Computed values

According to DFT-r2SCAN, MnCu6In in R-3m, #166 has an energy of formation of 0.0 eV/atom.
According to r2SCAN+U, NaPdCrF6 in R3, #146 has an energy of formation of -2.5 eV/atom.
At the DFT-PBE level, ZrRuGa in P-62m, #189 shows an energy of formation of -0.6 eV/atom.
According to DFT-r2SCAN, Cu3Mo4Te8Br3 in R3 has an energy of formation of -0.3 eV/atom.
According to r2SCAN+U, NaMnCl4 in Fdd2, #43 has an energy of formation of -1.5 eV/atom.
At the DFT-r2SCAN level, LiSr3TaO6 in R-3c shows an energy of formation of -3.1 eV/atom.
At the DFT-r2SCAN level, Sr2Pb in Fm-3m shows an energy of formation of -0.7 eV/atom.
According to DFT-PBE, Re3S3ICl2 in P-1, #2 has an energy of formation of -0.6 eV/atom.
At the r2SCAN+U level, LiAg2NiSbO5 in C2/m, #12 shows an energy of formation of -1.3 eV/atom.
According to DFT-PBE, YPdPb in P-62m, #189 has an energy of formation of -0.7 eV/atom.
According to r2SCAN+rVV10, KLu2F7 in P4/mbm, #127 has an energy of formation of -4.1 eV/atom.
According to DFT-r2SCAN, RhAsS in P213 has an energy of formation of -0.7 eV/atom.
At the r2SCAN+U level, KMo2O6 in P4/m shows an energy of formation of -2.0 eV/atom.
According to DFT-r2SCAN, K3BeF5 in I4/mcm, #140 has an energy of formation of -3.2 eV/atom.
At the r2SCAN+U+rVV10 level, Na3Mn5Si8O24 in C2/m, #12 shows an energy of formation of -2.7 eV/atom.
At the DFT-r2SCAN level, Re3MnRu in C2/m, #12 shows an energy of formation of 0.0 eV/atom.
According to DFT-r2SCAN, TiNiGa in P6_3/mmc, #194 has an energy of formation of -0.5 eV/atom.
At the r2SCAN+U level, Li3Ni4O8 in R-3 shows an energy of formation of -1.4 eV/atom.
According to DFT-r2SCAN, ZnMo3S4 in P1, #1 has an energy of formation of -0.8 eV/atom.
At the DFT-r2SCAN level, Gd2OsO7 in P21 shows an energy of formation of -2.3 eV/atom.
According to r2SCAN+rVV10, K2PdBr4Cl2 in I4/mmm has an energy of formation of -1.2 eV/atom.
According to HSEsol, K2AgI3 in Pnma, #62 has an energy of formation of -1.2 eV/atom.
At the r2SCAN+U level, Ac2CoInO6 in Fm-3m (no spin) shows an energy of formation of -2.7 eV/atom.
At the DFT-r2SCAN level, NaAg2TaTe4 in P-42m shows an energy of formation of -0.4 eV/atom.
At the r2SCAN+rVV10 level, NaPbBiCl6 in P-6, #174 shows an energy of formation of -1.4 eV/atom.
According to r2SCAN+D4, titanium(IV) telluride (TiTe2) in P-3m1, #164 has an energy of formation of -0.8 eV/atom.
At the r2SCAN+U level, NaNiF5 in C2/c, #15 shows an energy of formation of -2.0 eV/atom.
According to r2SCAN+rVV10, Mg2HgSb2 in P3m1, #156 has an energy of formation of -0.3 eV/atom.
At the DFT-r2SCAN level, Cs14Cu11O13 in C2, #5 shows an energy of formation of -1.1 eV/atom.
According to DFT-r2SCAN, TaW2 in Fmmm, #69 has an energy of formation of -0.1 eV/atom.
According to DFT-r2SCAN, RaMgAcTaO6 in P21/m has an energy of formation of -3.4 eV/atom.
At the r2SCAN+U level, lithium iron dioxide (LiFeO2) in Fd-3m, #227 shows an energy of formation of -1.9 eV/atom. When LiFeO2 (cubic, Fm-3m) is measured, the formation enthalpy is -769 kJ/mol (298 K).